LDA run on In₄P₃Sb (space group P-43m, #215), Hᵢ⁰ center, 32-atom simulation cell, with respect to the elemental phases (remark: doubtful: it includes the strain energy of another functional's geometry) finished: defect formation enthalpy ΔHf = 0.82 eV
PBE+D3(BJ) run on W₃MoS₄Te₄ (space group Pm, #6), Hᵢ⁰ center, 24-atom simulation cell, with respect to the elemental phases finished: defect formation enthalpy ΔHf = 0.73 eV
PBE run on CdCu3S4 (space group P3m1), neutral S vacancy (site 4 of 4), 32-atom cell, from the pure elements (remark: doubtful: it includes the strain energy of another functional's geometry) finished: defect formation enthalpy ΔHf = 0.69 eV
r2SCAN+D3(BJ) run on Cd3S2Se (space group P3m1), neutral Ne interstitial, 54-atom cell, from the pure elements (remark: doubtful: it includes the strain energy of another functional's geometry) finished: defect formation enthalpy ΔHf = 0.76 eV
LDA run on tantalum disulfide, S_Ta⁰ center in a sheet, supercell of 36 atoms, under sulfur-rich conditions (remark: doubtful: it includes the strain energy of another functional's geometry) finished: defect formation enthalpy ΔHf = 0.49 eV
PET-MAD-S 1.6 (machine-learned potential) run on Ca₃Ag₃P₂As (space group P3, #143), Agᵢ⁰ center, 27-atom simulation cell, with respect to the elemental phases finished: defect formation enthalpy ΔHf = 2.95 eV
rev-vdW-DF2 run on AlB₂N₃ (space group Cm, #8), Al_B⁰ center, 36-atom simulation cell, with respect to the elemental phases finished: defect formation enthalpy ΔHf = 1.08 eV
r²SCAN run on Ho₃ScN₄ (space group Pm-3m, #221), V_N⁰ center (next to 6 Ho), 32-atom simulation cell, with respect to the elemental phases (remark: not the ground state; doubtful: it includes the strain energy of another functional's geometry) finished: defect formation enthalpy ΔHf = 9.00 eV
PBE+D3 run on CSi₃ (space group P-4m2, #115), V_Si⁰ center (next to 4 Si), supercell of 32 atoms, under silicon-rich conditions (remark: doubtful: it includes the strain energy of another functional's geometry) finished: defect formation enthalpy ΔHf = -0.94 eV
PBE run on TaWAs₄ (space group Cm, #8), V_As⁰ center (next to 3 As, 2 Ta and 3 W), 36-atom simulation cell, with respect to the elemental phases finished: defect formation enthalpy ΔHf = 1.91 eV
PET-OMat-S (machine-learned potential) run on B₂NAs (space group Pm, #6), V_As⁰ center (site 1 of 3), 24-atom simulation cell, with respect to the elemental phases finished: defect formation enthalpy ΔHf = 2.24 eV
PBE run on ZrPtSi (space group Pnma, #62), V_Pt⁰ center, 24-atom simulation cell, with respect to the elemental phases finished: defect formation enthalpy ΔHf = 3.05 eV
SevenNet-0 (machine-learned potential) run on GaAlO₃ (space group R32, #155), V_O⁰ center (site 2 of 2), 40-atom simulation cell, with respect to the elemental phases finished: defect formation enthalpy ΔHf = 6.41 eV
MACE-MPA-0 (machine-learned potential) run on SnSiO₄ (space group Cmmm, #65), Sn_Si⁰ center, 24-atom simulation cell, with respect to the elemental phases finished: defect formation enthalpy ΔHf = 3.11 eV
LDA run on Nb₂S₃Se (space group P3m1, #156), V_Se⁰ center, 24-atom simulation cell, with respect to the elemental phases (remark: doubtful: it includes the strain energy of another functional's geometry) finished: defect formation enthalpy ΔHf = 2.09 eV
PBE+D3(BJ) run on In2GaAlO6 (space group P-6m2), neutral O vacancy (next to 3 Al), 30-atom cell, from the pure elements (remark: doubtful: it includes the strain energy of another functional's geometry) finished: defect formation enthalpy ΔHf = 6.35 eV